Computed values

Fe4 Pd1 Pt1 in F-43m, Mn dopant on a Fe site, 1 in 16
functional: PBEsol+DMFT
long-time d-shell moment in the paramagnet (maximum over sites): 2.629 Bohr magnetons
largest instantaneous d-shell magnetic moment: 3.066 Bohr magnetons

CoTeBr in Pmmn, sheet, 2 layers
functional: rVV10
cleavage energy E_cl: 0.4 J m⁻²

Si1 Ta2 in I4/mcm, Zn dopant on a Si site, 1 in 8
functional: PBEsol
D(E) averaged from about 0.4 eV below to about 0.4 eV above E_F: 0.589 states/eV per atom

Cd1 Pb1 S2 in P1, neutral S-on-Pb antisite defect (site 3 of 3), 24-atom cell, from the pure elements
functional: PBEsol
E_f: 2.0 eV

Ti4Ni2O in Fd-3m, Fe substituting for Ni, 1 in 8
functional: HSE06
ΔE_sub: 1.2 eV

Ca4BiSb3O14 in C2/m
functional: SevenNet-0 (machine-learned potential)
polycrystalline transverse sound velocity: 3.669 km/s
Debye temperature from elastic wave velocities: 509.0 K

Cd1 Ga1 In1 Se2 Te2 in C2
functional: LC-ωPBE+SOC
calculated largest E_g near the Fermi energy: 5.893 eV
calculated E_LUMO − E_HOMO: 5.893 eV

Al1 La2 Ni4 P3 in P-4m2, neutral P vacancy defect (4-fold site), 30-atom cell, from the pure elements
functional: HSE06
remark: doubtful: it includes the strain energy of another functional's geometry
E_f: 3.5 eV